Computed values

compound	symmetry	method	result
AgZn₈	I4/mmm	DFT (r2SCAN)	average QTAIM charge of Ag -0.34 e; average QTAIM charge of Zn 0.04 e
C₅H₄O₂	Pna2₁	r2SCAN+rVV10	average QTAIM charge of C 0.39 e; average QTAIM charge of H 0.11 e; average QTAIM charge of O -1.20 e